DFT results

According to r2SCAN+rVV10, SrSn(001) (Cmcm) grown on NaF(100) (Fm-3m), coincidence cell 2 has a shortest distance across of 2.47 Å and an interface dipole of 1.40 eV.
At the r2SCAN+rVV10 level, Ir(111) (Fm-3m) grown on SrMg2N2(0001) (P-3m1) shows a shortest distance across of 1.93 Å and an interface dipole of 2.52 eV.
At the r2SCAN+rVV10 level, Zr5Ge3(10-10) (P63/mcm) grown on ThO2(110) (Fm-3m), coincidence cell 2 shows a shortest distance across of 2.25 Å and an interface dipole of 2.78 eV.
At the r2SCAN+rVV10 level, Al(111) (Fm-3m) grown on InF3(01-12) (R-3c), coincidence cell 2 shows a shortest distance across of 1.81 Å and an interface dipole of -0.431 eV.
At the r2SCAN+rVV10 level, SrSb2O6(10-12) (P-31m) grown on In2O3(100) (Ia-3) shows a shortest distance across of 1.94 Å.
According to r2SCAN+rVV10, PtSb(10-10) (P63/mmc) grown on Li2Se(111) (Fm-3m) has a shortest distance across of 2.75 Å and an interface dipole of 0.865 eV.
According to r2SCAN+rVV10, Mo(111) (Im-3m) grown on PbTi3O7(001) (P21/m) has a shortest distance across of 2.14 Å and an interface dipole of -0.377 eV.
At the r2SCAN+rVV10 level, ZrS2(0001) (P-3m1) grown on C(100) (Fd-3m), coincidence cell 4 shows a shortest distance across of 1.77 Å.
At the r2SCAN+rVV10 level, Hf5Ge3(0001) (P63/mcm) grown on La2O3(0001) (P-3m1) shows a shortest distance across of 2.03 Å and an interface dipole of 1.69 eV.
According to r2SCAN+rVV10, Ir(100) (Fm-3m) grown on CaS(100) (Fm-3m) has a shortest distance across of 2.46 Å and an interface dipole of 2.73 eV.
According to r2SCAN+rVV10, TiO2(110) (P42/mnm) grown on FeSi(110) (P213), coincidence cell 2 has a shortest distance across of 1.63 Å.
At the r2SCAN+rVV10 level, Tl(10-10) (P63/mmc) grown on ZrSe3(001) (P21/m) shows a shortest distance across of 2.97 Å and an interface dipole of -1.45 eV.
At the r2SCAN+rVV10 level, BaO(100) (Fm-3m) grown on SrBi2Ta2O9(100) (Cmc21) shows a shortest distance across of 2.18 Å.
At the r2SCAN+rVV10 level, LaCd(110) (Pm-3m) grown on Bi2In4S9(001) (P21/m) shows a shortest distance across of 2.54 Å and an interface dipole of -1.29 eV.
At the r2SCAN+rVV10 level, La2BiO2(103) (I4/mmm) grown on CdCN2(11-20) (R-3m) shows a shortest distance across of 2.20 Å and an interface dipole of 0.0620 eV.
According to r2SCAN+rVV10, AuZn(110) (Pm-3m) grown on AlSb(110) (F-43m) has a shortest distance across of 2.52 Å and an interface dipole of 0.517 eV.
According to r2SCAN+rVV10, Na(100) (Im-3m) grown on Ge(110) (Fd-3m), coincidence cell 4 has a shortest distance across of 2.86 Å and an interface dipole of -2.23 eV.
At the r2SCAN+rVV10 level, P6322 Ni3N(10-11) on F-43m AlSb(110) shows a shortest distance across of 2.34 Å and an interface dipole of 0.111 eV.
According to r2SCAN+rVV10, TaSb2(20-1) (C2/m) grown on MgO(100) (Fm-3m) has a shortest distance across of 3.21 Å and an interface dipole of 0.513 eV.
According to r2SCAN+rVV10, Sb(0001) (R-3m) grown on CdF2(111) (Fm-3m) has a shortest distance across of 2.88 Å and an interface dipole of -0.607 eV.
At the r2SCAN+rVV10 level, Pt(110) (Fm-3m) grown on CaSnO3(010) (Pnma), coincidence cell 4 shows a shortest distance across of 2.06 Å and an interface dipole of 0.451 eV.
At the r2SCAN+rVV10 level, Co2FeAl(111) (Fm-3m) grown on BN(110) (F-43m) shows a shortest distance across of 1.97 Å and an interface dipole of -1.07 eV.
At the r2SCAN+rVV10 level, Fm-3m Co2FeAl(110) on P42/mnm SnO2(100) shows a shortest distance across of 1.79 Å and an interface dipole of -1.23 eV.
At the r2SCAN+rVV10 level, P6322 Ni3N(0001) on F-43m BP(110) shows a shortest distance across of 2.02 Å and an interface dipole of -0.157 eV.
At the r2SCAN+rVV10 level, NiAl(110) (Pm-3m) grown on AlN(10-10) (P63mc) shows a shortest distance across of 1.97 Å and an interface dipole of 0.808 eV.
At the r2SCAN+rVV10 level, Mo2B(001) (I4/mcm) grown on BaO(100) (Fm-3m) shows a shortest distance across of 1.43 Å and an interface dipole of 3.25 eV.
At the r2SCAN+rVV10 level, PtSi(100) (Pnma) grown on AlN(10-10) (P63mc) shows a shortest distance across of 1.76 Å and an interface dipole of 0.809 eV.
At the r2SCAN+rVV10 level, Ti(10-11) (P63/mmc) grown on MgSiAs2(100) (I-42d) shows a shortest distance across of 2.37 Å and an interface dipole of 0.341 eV.
According to r2SCAN+rVV10, LiZn(100) (Fd-3m) grown on GaBO3(10-11) (R-3c) has a shortest distance across of 1.82 Å and an interface dipole of -0.205 eV.
According to r2SCAN+rVV10, ScRh3(110) (Pm-3m) grown on AlGaN2(100) (Pmc21) [wurtzite (11-20)] has a shortest distance across of 2.00 Å and an interface dipole of -0.192 eV.
At the r2SCAN+rVV10 level, Cmcm Zr3AlN(001) on Pmc21 AlGaN2(010) [wurtzite (10-10)] shows a shortest distance across of 1.93 Å and an interface dipole of -0.287 eV.
At the r2SCAN+rVV10 level, Pm-3m ScAl3(111) on R-3c InF3(01-12) shows a shortest distance across of 1.83 Å and an interface dipole of -0.0555 eV.